DFT results

## chalcopyrite GaCuSe₂ (space group I-42d, no. 122)
DFT (PBEsol) results
lattice constant a: 5.575 Å
c-axis length: 11.08 Å
ρ: 5.617 g/cm³
mean nearest-neighbor separation: 2.397 Å
d_min(Se–first shell): 2.385 Å
largest Se–ligand distance in the first coordination shell: 2.434 Å
lab value: a = 5.614 Å, density = 5.56 g/cm³ (chalcopyrite)

## CaCdZnO3 (space group P3m1), -3% biaxial strain in the (0001) plane
DFT (PBEsol) results
lattice constant a: 3.407 Å
c-axis length: 17.40 Å
ρ: 5.046 g/cm³
mean nearest-neighbor separation: 2.065 Å
d_min(Ca–first shell): 2.144 Å
largest Ca–ligand distance in the first coordination shell: 2.245 Å

## ordered W₀.₅Mo₀.₅ (space group Ama2, no. 40)
r2SCAN meta-GGA results
lattice constant a: 5.034 Å
lattice parameter b: 7.146 Å
c-axis length: 7.148 Å
ρ: 14.45 g/cm³
mean nearest-neighbor separation: 2.596 Å
d_min(W–first shell): 2.526 Å

## ZnSn₇O₈ (space group Pmm2, no. 25), -1% biaxial strain in the (001) plane
r2SCAN+D3(BJ) results
lattice constant a: 3.777 Å
lattice parameter b: 7.485 Å
c-axis length: 9.570 Å
ρ: 6.287 g/cm³
mean nearest-neighbor separation: 2.149 Å
d_min(O–first shell): 1.991 Å